Calculated properties

## manganese molybdenum phosphide MnMoP2 in P63/mmc
r2SCAN meta-GGA results
remark: doubtful
shear modulus (Hill average): 111.4 GPa
Young's modulus (Hill average): 267.9 GPa
elastic constant C11: 247.1 GPa
elastic constant C12: 57.84 GPa
elastic constant C13: 119.2 GPa
elastic constant C33: 292.0 GPa

## magnesium cobalt oxide MgCoO3 in R-3, (10-11) surface, 8.1-Å-thick slab
WC results
net moment: 0.40 μB per atom

## strontium magnesium palladium silicide SrMgPdSi2 in I-4m2, cobalt atom occupying a palladium lattice site, 1 out of 5
SCAN+rVV10 results
density of states within about 0.4 eV of the Fermi level: 0.350 states/eV per atom
spin polarisation near the Fermi level: -10.53 %
net spin moment of the cell: 1.577 μB
largest spin moment on one atom: 1.589 μB

## W-Pt-Au compound WPtAu in P4/nmm, (100) surface, 5.5-Å-thick slab
TM results
work function: 4.99 eV

## IrSn in P-3m1, Lu substituting for Sn, 1 in 18
r2SCAN meta-GGA results
substitution energy: -0.99 eV

## Zr4S7Se in P3m1
r2SCAN+rVV10 results
calculated widest gap near the Fermi level: 0.794 eV
calculated gap between filled and empty levels: 0.794 eV

## ruthenium zinc oxide RuZnO4 in P2/c
optPBE-vdW results
density of states within about 0.4 eV of the Fermi level: 0.651 states/eV per atom

## lanthanum iridium antimonide LaIrSb in P31m, neutral antimony vacancy, 27-site supercell, all Δμ = 0 relative to the elemental phases
r2SCAN meta-GGA results
defect formation energy: 1.27 eV

## CN2Nb2Ti in I4/mmm
MACE-MPA-0 (machine-learned potential) results
bulk modulus: 285 GPa

## strontium vanadium oxide SrVO3 in P21/m, (010) surface, 4.0-Å-thick slab
HSEsol results
ionization potential: 4.53 eV

## Bi4GeSe8Sn in Cm, two-dimensional (2D) nanosheet, 1-layer
rev-vdW-DF2 results
remark: doubtful
work function: 5.78 eV

## perovskite YGaO3 in Pnma, Sc substituting for Y, 1 in 8
DFT-LDA results
calculated widest gap near the Fermi level: 3.896 eV
calculated gap between filled and empty levels: 3.896 eV

## (001) BrI2La surface in P21/m, 15.0-Å-thick slab
r2SCAN meta-GGA results
calculated smallest direct gap: 2.874 eV

## Al5As2GaP4 in Cm
r2SCAN meta-GGA results
lattice constant a: 14.52 Å
lattice constant b: 3.908 Å
lattice constant c: 9.327 Å

## GeH3K in P21/m, antimony atom occupying a germanium lattice site, 1 out of 6
DFT-LDA results
remark: doubtful: the moment doesn't fit the electron count, so bands are partly filled on this k-mesh
net spin moment of the cell: 0.753 μB
largest spin moment on one atom: 0.240 μB

## strontium silver sulfide SrAg2S2 in P-3m1, lead atom occupying a strontium lattice site, 1 out of 9
PET-MAD-S 1.6 (machine-learned potential) results
substitution energy: 3.68 eV